a (010)-oriented C₄HfMoTi₂ surface (C2/m, #12) (7.7-Å-thick slab) was studied in mBEEF, where its DOS within ~0.2 eV of EF equals 0.364 states/eV per atom.